Calculated properties

| formula | space group | system | method | remark | result |
|---|---|---|---|---|---|
| α-Al2O3 | R-3c | C on Al's site next to Zn on Al's site, charge +1, spin 1/2, about C1 symmetry, nucleus: O with 2 Al at 1.83 to 1.91 Å and 1 Zn at 1.94 Å, with the most spin | r²SCAN on HSE06 geometries | - | quadrupole coupling eQVzz/h of ¹⁷O -11.2 MHz; net spin on the atom (in its Voronoi cell) 0.676 electrons |
| monoclinic zirconia | - | Y_Zr–Nb_Zr center, charge +1, spin 1/2, about C1 symmetry, nucleus: O with 3 Zr at 2.03 to 2.17 Å, 2.77 Å from the atom with the most spin | r²SCAN on HSE06 geometries | - | quadrupole coupling eQVzz/h of ¹⁷O -1.48 MHz; net spin on the atom (in its Voronoi cell) 0.075 electrons |
| HZO | Pc | Va_O–La_Hf center, polar orthorhombic phase, Hf and Zr in alternate (001) planes, charge +2, spin 1/2, on the O site with 2 Hf and 1 Zr at a mean 2.11 Å, about C1 symmetry, nucleus: O with 1 Hf at 2.01 Å, 1 Zr at 2.15 Å and 1 La at 2.46 Å, 2.33 Å from the atom with the most spin | r²SCAN on HSE06 geometries | the defect's images may have set the spin's place | quadrupole coupling eQVzz/h of ¹⁷O -4.85 MHz; net spin on the atom (in its Voronoi cell) 0.312 electrons |
| HfO2 | Pca21 | La on Hf's site next to La on Hf's site, charge -1, spin 1/2, about C1 symmetry, nucleus: O with 3 Hf at 2.13 to 2.23 Å and 1 O at 2.25 Å, with the most spin | r²SCAN on HSE06 geometries | this charge is never the stable one; the defect's images may have set the spin's place; the electron may be partly the host's own | quadrupole coupling eQVzz/h of ¹⁷O -7.09 MHz; net spin on the atom (in its Voronoi cell) 0.494 electrons |
| rock-salt magnesium oxide | - | Va_O–Sc_Mg center, charge 0, spin 1/2, about C2v symmetry, nucleus: O with 6 Mg at 2.07 to 2.11 Å, 4.61 Å from the atom with the most spin, mean of 2 alike | r²SCAN on HSE06 geometries | - | quadrupole coupling eQVzz/h of ¹⁷O -0.12 MHz; net spin on the atom (in its Voronoi cell) -0.003 electrons |
| zircon (ZrSiO4) | - | H_i–Al_Si center, charge -1, spin 1/2, about C1 symmetry, nucleus: O with 1 Si at 1.60 Å and 2 Zr at 2.19 to 2.20 Å, 2.19 Å from the atom with the most spin | DD-PBE0 on HSE06 geometries | this charge is never the stable one; the sign means little, as η is near 1 | quadrupole coupling eQVzz/h of ¹⁷O -2.72 MHz |
| A-type lanthanum oxide | - | H_i–Hf_La center, charge -1, spin 1/2, about Cs symmetry, nucleus: O with 4 La at 2.32 to 2.41 Å, 2.41 Å from the atom with the most spin, mean of 2 alike | r²SCAN on HSE06 geometries | a lower, rearranged state exists; the cell is far too small for this state | quadrupole coupling eQVzz/h of ¹⁷O 0.91 MHz; net spin on the atom (in its Voronoi cell) 0.075 electrons |
| cubic Y2O3 | Ia-3 | Ge on Y's site next to Ge on Y's site, charge -1, spin 1/2, on the Y site with 6 O at a mean 2.28 Å and the Y site with 6 O at a mean 2.28 Å, about C1 symmetry, nucleus: O with 1 Ge at 1.84 Å and 3 Y at 2.35 to 2.44 Å, 1.84 Å from the atom with the most spin | r²SCAN on HSE06 geometries | this charge is never the stable one | quadrupole coupling eQVzz/h of ¹⁷O -4.30 MHz; net spin on the atom (in its Voronoi cell) 0.083 electrons |
| alpha-quartz silica | P3221 | Ir_Si, charge -1, spin 1, about C2 symmetry, nucleus: O with 1 Si at 1.60 Å and 1 Ir at 1.94 Å, 1.94 Å from the atom with the most spin, mean of 2 alike | PBEsol on HSE06 geometries | the sign means little, as η is near 1 | quadrupole coupling eQVzz/h of ¹⁷O 4.32 MHz |
| β-gallium oxide | - | S_O–Be_Ga center, charge 0, spin 1/2, on the Ga site with 4 O at a mean 1.84 Å and the O site with 3 Ga at a mean 1.91 Å, about Cs symmetry, nucleus: O with 3 Ga at 1.84 to 1.95 Å, 2.89 Å from the atom with the most spin, mean of 2 alike | r²SCAN on HSE06 geometries | this charge is never the stable one | quadrupole coupling eQVzz/h of ¹⁷O 5.03 MHz; net spin on the atom (in its Voronoi cell) 0.047 electrons |
| rutile tin dioxide | - | Tc_Sn, charge +2, spin 1/2, about D2h symmetry, nucleus: O with 1 Tc at 1.93 Å and 2 Sn at 2.14 to 2.17 Å, 1.93 Å from the atom with the most spin, mean of 4 alike | r²SCAN on HSE06 geometries | - | quadrupole coupling eQVzz/h of ¹⁷O 2.80 MHz; net spin on the atom (in its Voronoi cell) 0.028 electrons |
| zircon-type hafnium silicate | - | Co_Hf, charge +1, spin 3, about C1 symmetry, nucleus: O with 1 Si at 1.62 Å, 1 Co at 2.03 Å and 1 Hf at 2.11 Å, 2.03 Å from the atom with the most spin | r²SCAN on HSE06 geometries | a lower, rearranged state exists; the ground state is unsure | quadrupole coupling eQVzz/h of ¹⁷O 3.56 MHz; net spin on the atom (in its Voronoi cell) 0.169 electrons |